Computed values

La2O(CN2)2 (space group C2/c); r2SCAN meta-GGA; ρ_calc 4.96 g/cm³; E_compound − E_competing phases -2 meV atom⁻¹; E_coh per atom 6.48 eV per atom
FrLiCl2 (space group I-4m2); r2SCAN+rVV10; ρ_calc 4.45 g/cm³
Hg3Te2Br2 (space group I2_13); r2SCAN+D3; ρ_calc 7.61 g/cm³; E_compound − E_competing phases -54 meV atom⁻¹ [measured: density = 7.59 g/cm³ (cubic, calculated from X-ray cell)]
SrCuPt2O6 (space group Cmmm); r2SCAN meta-GGA; ρ_calc 8.77 g/cm³; E_coh per atom 4.59 eV per atom